First-principles data

With r²SCAN, we obtain for LaTh₂ (P4/nmm) a crystallographic density D_x of 9.96 g/cm^3, a signed distance to the hull of all other phases (positive above) of 8 meV per atom, an energy of cohesion of 5.27 eV per atom and an electronic DOS g(E_F) of 1.21 per eV per atom. Calculations on Y₂Pt (Pnma) with r²SCAN yield a crystallographic density D_x of 8.20 g/cm^3, a signed distance to the hull of all other phases (positive above) of -18 meV per atom, an energy of cohesion of 5.64 eV per atom and an electronic DOS g(E_F) of 0.93 per eV per atom.